First-principles data

ordered Ta₂.₅Nb₀.₅C₂ (space group P4/m) by PET-OMat-S (machine-learned potential) => formation energy -0.15 eV/atom
Ti4Ru3Al (space group Pmmm) by optB88-vdW (remark: doubtful: it includes the strain energy of another functional's geometry) => formation energy -0.65 eV/atom
Al₃Cu₄ (space group Immm) by PBEsol => formation energy -0.18 eV/atom
ScY₃C₂Te₂ (space group P3m1) by LDA (remark: doubtful: it includes the strain energy of another functional's geometry) => formation energy -0.91 eV/atom
Ag₂LaSrSi₂ (space group P-3m1) by r2SCAN+SOC => formation energy -0.51 eV/atom
TiZn₂Se₂S₂ (space group Fmm2) by HSE06 => formation energy -0.97 eV/atom
CrZnO₃ (space group R-3) by GAM => formation energy -1.34 eV/atom
Ta₂SrBa₃O₉ (space group P-3m1) by OFR2 => formation energy -3.11 eV/atom